Simulation summary

parallel bilayer of H-WTe2 on H-MoTe2 in AbA AbA stacking, stacking listed bottom to top, anions in uppercase, layers strained to a common in-plane lattice constant
functional: rev-vdW-DF2
remark: not checked against measurements; sensitive to the choice of valence shells
relative stacking energy (AbA BcB set to zero): 89.19 meV per unit cell
interlayer gap Δz between the interfacial atomic planes: 4.173 angstrom

B1 TiC, migration of the helium interstitial, path: the lowest for long-range travel
functional: GGA-PBEsol
remark: not checked against measurements
Em: 0.38 eV
activation volume for migration (positive when the barrier increases with pressure): 1.0 Å3
lowest slope of migration energy vs. tensile biaxial strain in the (001) plane among hop orientations: -154 meV/%
dE_m/dε for in-plane biaxial strain, (001) plane (ε > 0 in tension, max. over orientations): 36 meV/%
smallest signed change in migration barrier per unit tensile strain over all orientations, uniaxial stress along [100]: -63 meV/%
(∂Em/∂ε)_max over orientations, uniaxial stress along [100], tension positive: 92 meV/%

HNMe2 adsorbed on Mo(110), with half a layer of O in threefold hollows (2×1), coverage 0.89 per nm², intact
functional: r2SCAN+rVV10
total Bader charge summed over the adsorbate atoms, net of nuclear charge: 0.12 e
work function shift upon adsorption: -0.96 eV

amorphous In₃GaZn₂O₈ capped with amorphous HfO₂, O atom (bonded to 2 Zn at 1.95 to 2.04 Å and 2 In at 2.11 to 2.18 Å; 3.5 Å into the amorphous In3GaZn2O8 from the interface) in a stack
functional: HSE
remark: one small model of the interface
ground-state O partial charge from intrinsic atomic orbitals: -1.05 e